At the r2SCAN meta-GGA level, Eu2AlSbO7 (#74) shows a n(Eu 5d) per atom summed over filled states of 1.1, a europium 5d band centre (filled states only, valence band top at zero) of -3.47 eV, a n(Eu 4f) per atom summed over filled states of 6.2, a europium 4f band centre (filled states only, valence band top at zero) of -1.22 eV, a n(Al 3p) per atom summed over filled states of 0.7 and an aluminum 3p band centre (filled states only, valence band top at zero) of -3.91 eV.
According to r2SCAN meta-GGA, SrMgZn11 (#12) has a n(Zn 3d) per atom summed over filled states of 10 and a band center ε_3d − EF of occupied Zn states of -7.63 eV.
According to r2SCAN meta-GGA, Ba6NiAgAu2 (#146) has a n(Ba 5p) per atom summed over filled states of 6.0, a band center ε_5p − EF of occupied Ba states of -14.38 eV, a n(Ni 3d) per atom summed over filled states of 9.2, a band center ε_3d − EF of occupied Ni states of -1.34 eV, a n(Ag 4d) per atom summed over filled states of 9.9 and a band center ε_4d − EF of occupied Ag states of -5.01 eV.
According to r2SCAN+rVV10, CoV2Te6 (#12) has a n(Co 3d) per atom summed over filled states of 8.0, a band center ε_3d − EF of occupied Co states of -1.56 eV, a n(V 3d) per atom summed over filled states of 3.9, a band center ε_3d − EF of occupied V states of -1.80 eV, a n(Te 5s) per atom summed over filled states of 1.9 and a band center ε_5s − EF of occupied Te states of -11.30 eV.
According to r2SCAN meta-GGA, Pd2CuAu2 (#12) has a n(Pd 4d) per atom summed over filled states of 9.4, a band center ε_4d − EF of occupied Pd states of -2.21 eV, a n(Cu 3d) per atom summed over filled states of 9.8, a band center ε_3d − EF of occupied Cu states of -2.12 eV, a n(Au 5d) per atom summed over filled states of 9.7 and a band center ε_5d − EF of occupied Au states of -4.27 eV.
At the r2SCAN meta-GGA level, Y2FeIn (P4/mmm) shows a n(In 5p) per atom summed over filled states of 2.3 and a band center ε_5p − EF of occupied In states of -1.94 eV.
At the r2SCAN meta-GGA level, Ti2TaSn (Cmcm) shows a n(Sn 5p) per atom summed over filled states of 3.2 and a band center ε_5p − EF of occupied Sn states of -3.16 eV.
At the r2SCAN meta-GGA level, Li4OCl2 (#139) shows a n(O 2p) per atom summed over filled states of 5.5, an oxygen 2p band centre (filled states only, valence band top at zero) of -0.47 eV, a n(Cl 3p) per atom summed over filled states of 5.7 and a chlorine 3p band centre (filled states only, valence band top at zero) of -2.67 eV.
According to r2SCAN meta-GGA, CsLaSiO4 (#11) has a n(Cs 5p) per atom summed over filled states of 5.9, a cesium 5p band centre (filled states only, valence band top at zero) of -6.51 eV, a n(La 5d) per atom summed over filled states of 1.1, a lanthanum 5d band centre (filled states only, valence band top at zero) of -2.15 eV, a n(La 4f) per atom summed over filled states of 0.2 and a lanthanum 4f band centre (filled states only, valence band top at zero) of -1.23 eV.
According to r2SCAN meta-GGA, La8RuIrPt2 (P2/m) has a n(La 5d) per atom summed over filled states of 2.1, a band center ε_5d − EF of occupied La states of -1.89 eV, a n(La 4f) per atom summed over filled states of 0.2, a band center ε_4f − EF of occupied La states of -2.21 eV, a n(Ru 4d) per atom summed over filled states of 7.4 and a band center ε_4d − EF of occupied Ru states of -2.13 eV.
According to r2SCAN meta-GGA, wolframite-type indium tantalate has a n(O 2p) per atom summed over filled states of 4.9 and an oxygen 2p band centre (filled states only, valence band top at zero) of -2.08 eV.
At the r2SCAN meta-GGA level, SrIrPdAl2 (P4/nmm) shows a n(Ir 5d) per atom summed over filled states of 8.4, a band center ε_5d − EF of occupied Ir states of -2.59 eV, a n(Pd 4d) per atom summed over filled states of 9.4, a band center ε_4d − EF of occupied Pd states of -3.66 eV, a n(Al 3p) per atom summed over filled states of 2.1 and a band center ε_3p − EF of occupied Al states of -3.14 eV.